Calculated properties

rhombohedral Cd4MgS2Se3 in R3m, No. 160, [0001] axis strained uniaxially by -4.5%
functional: HSE
calculated band gap Eg: 1.93 eV

monoclinic PtSnO4 in P2/m, No. 10
functional: HSE
calculated band gap Eg: 1.53 eV

orthorhombic Ga3PtPd2Zr3Li3 in Imm2, No. 44
functional: GGA-PBEsol
calculated band gap Eg: 1.03 eV

monoclinic GaAlIn2Se4 in C2, No. 5, at the lattice parameters of In2AlGaS4
functional: HSE
calculated band gap Eg: 0.00 eV

Be4Te3O in P-43m
functional: r²SCAN
calculated band gap Eg: 0.18 eV

orthorhombic Ag2Ba2S3O in Fmmm, No. 69
functional: HSE
calculated band gap Eg: 0.00 eV

tetragonal Al4ZnAu in I4_1/amd, No. 141
functional: LDA
calculated band gap Eg: 0.00 eV

tetragonal NiRuHfSi2 in I-4m2, No. 119
functional: HISS
calculated band gap Eg: 0.00 eV